Computed values

Within WC, GaInO6Y2 (No. 187) (uniaxial [1-100] strain of +1%) is found to have a directionally averaged hole effective mass (harmonic mean) of 1.125 m_e.

Within DFT (PBEsol), Mg2HfZrO6 (Fm-3m) (remark: doubtful) is found to have a directionally averaged hole effective mass (harmonic mean) of 1.549 m_e.

Within DFT (PBE), high-temperature clinoenstatite (MgSiO3) (C2/c) is found to have a directionally averaged hole effective mass (harmonic mean) of 3.528 m_e.

K2PO3F (potassium monofluorophosphate) (No. 62) (uniaxial [100] strain of -1.2%) was studied in DFT (PBEsol) (remark: doubtful), where its directionally averaged hole effective mass (harmonic mean) equals 3.494 m_e.

Within PBE+U, Li8O6Ti (No. 148) is found to have a directionally averaged hole effective mass (harmonic mean) of 1.216 m_e.

Within DFT (PBEsol), CaI2Li4Se2 (No. 123) is found to have a directionally averaged hole effective mass (harmonic mean) of 0.608 m_e, a G_Hill of 11.29 GPa, a Hill Young's modulus EH of 29.47 GPa, an elastic tensor component C11 of 40.18 GPa and an elastic tensor component C12 of 19.36 GPa.

MoO6W (No. 25) (+0.5% equibiaxial strain in (010)) was studied in DFT (PBE) (remark: doubtful: the gap is so narrow that the bands may be inverted), where its directionally averaged hole effective mass (harmonic mean) equals 1.695 m_e.

Ge6Si5Sn (No. 8) (uniaxial [100] strain of -1.2%) was studied in GFN1-xTB (tight binding), where its directionally averaged hole effective mass (harmonic mean) equals 0.180 m_e, its E(ε) − E(0) equals 1.163 meV atom⁻¹ and its longitudinal stress in uniaxial tension (+) or compression (−) equals -1.318 GPa.

Within DFT (PBEsol), Ba2O6SnZr (No. 225) (in the unit cell of Ba2TiSnO6) (remark: doubtful) is found to have a directionally averaged hole effective mass (harmonic mean) of 1.127 m_e.

GeO4Si (No. 65) (in the unit cell of SnSiO4) was studied in PBEsol+U, where its directionally averaged hole effective mass (harmonic mean) equals 1.402 m_e.

AgCl6Cs2Ga (No. 164) (uniaxial [0001] strain of +2.4%) was studied in DFT (PBE) (remark: doubtful), where its directionally averaged hole effective mass (harmonic mean) equals 4.463 m_e.

Within DFT (PBEsol), Ge4SeS3 (Pm) is found to have a directionally averaged hole effective mass (harmonic mean) of 0.459 m_e.

Mg6S4SeTe (No. 143) (-3.6% equibiaxial strain in (0001)) was studied in DFT (PBEsol) (remark: doubtful), where its directionally averaged hole effective mass (harmonic mean) equals 0.625 m_e.

AlGaIn4N6 (No. 156) (uniaxial [11-20] strain of +2%) was studied in DFT-LDA, where its directionally averaged hole effective mass (harmonic mean) equals 0.155 m_e, its E(ε) − E(0) equals 2.944 meV atom⁻¹ and its longitudinal stress in uniaxial tension (+) or compression (−) equals 3.552 GPa.

CSSc2 (No. 156) was studied in DFT (PBEsol) (remark: doubtful), where its directionally averaged hole effective mass (harmonic mean) equals 1.408 m_e and its elastic tensor component C33 equals 119.8 GPa.

ClHNa2 (No. 166) was studied in DFT (PBEsol), where its directionally averaged hole effective mass (harmonic mean) equals 2.041 m_e, its G_Hill equals 13.99 GPa, its Hill Young's modulus EH equals 35.01 GPa, its elastic tensor component C11 equals 40.34 GPa and its elastic tensor component C12 equals 16.63 GPa.

Within DFT (PBEsol), Ga3LuO6 (No. 8) (remark: doubtful: it relaxed to a cell whose proportions differ from the given one's by over 8%) is found to have a directionally averaged hole effective mass (harmonic mean) of 0.804 m_e, a G_Hill of 68.70 GPa, a Hill Young's modulus EH of 176.9 GPa, a polycrystalline Poisson's ratio ν (Hill average) of 0.288 and an aggregate compressional wave velocity VP of 5.908 km s⁻¹.

Within rev-vdW-DF2, Ge4Se4Sn3Te3 (No. 160) (remark: doubtful: the gap is so narrow that the bands may be inverted) is found to have a directionally averaged hole effective mass (harmonic mean) of 0.113 m_e.

Within WC, HfO8Ti3 (No. 12) (uniaxial [001] strain of -1.5%) is found to have a directionally averaged hole effective mass (harmonic mean) of 2.730 m_e.

Within DFT (PBE), a sheet of Ga3P2N is found to have a directionally averaged hole effective mass (harmonic mean) of 0.712 m_e.

Ca6O4SSe (No. 164) was studied in RPBE, where its directionally averaged hole effective mass (harmonic mean) equals 0.582 m_e.

CdTe4Zn3 (No. 8) (P = 12 GPa) was studied in GLLB-SC, where its directionally averaged hole effective mass (harmonic mean) equals 0.236 m_e.

Within DFT-LDA, Ge2Si (No. 31) is found to have a directionally averaged hole effective mass (harmonic mean) of 0.115 m_e.

Within DFT (PBEsol), anatase titanium dioxide (-1% equibiaxial strain in (100)) is found to have a directionally averaged hole effective mass (harmonic mean) of 1.389 m_e, an E(ε) − E(0) of 2.244 meV atom⁻¹ and a mean in-plane stress σ∥ (positive = tensile) of -3.146 GPa. In experiments on unstrained TiO2 (anatase, I41/amd), the hole mass is 0.8 m_e.

Within DFT (PBEsol), ZrO2 (zirconia) (No. 14) (in the unit cell of TiO2) (remark: doubtful) is found to have a directionally averaged hole effective mass (harmonic mean) of 2.612 m_e.

SiC (silicon carbide) (No. 156) was studied in GFN1-xTB (tight binding), where its directionally averaged hole effective mass (harmonic mean) equals 0.922 m_e. Experiment gives SiC (α, hexagonal, P63mc) a hole mass of 1 m_e.

An atomically thin sheet of PbSe (lead selenide) was studied in optB88-vdW, where its directionally averaged hole effective mass (harmonic mean) equals 0.148 m_e.

Within DFT (PBEsol), LaO7Si2Y (No. 5) (remark: doubtful) is found to have a directionally averaged hole effective mass (harmonic mean) of 2.422 m_e.

BaSrTi2O6 (BST50) (No. 225) (-1.2% equibiaxial strain in (001)) was studied in DFT (PBEsol) (remark: doubtful), where its directionally averaged hole effective mass (harmonic mean) equals 1.132 m_e.

Within PBEsol+D3, LiO4I (I41/a) (remark: doubtful) is found to have a directionally averaged hole effective mass (harmonic mean) of 4.572 m_e.

Within DFT (PBEsol), GaInN3Y (No. 12) (P = 6 GPa) is found to have a directionally averaged hole effective mass (harmonic mean) of 0.631 m_e.

Al2LaLuO6 (No. 155) (+2.4% equibiaxial strain in (0001)) was studied in r2SCAN meta-GGA, where its directionally averaged hole effective mass (harmonic mean) equals 0.945 m_e and its mean in-plane stress σ∥ (positive = tensile) equals 11.05 GPa.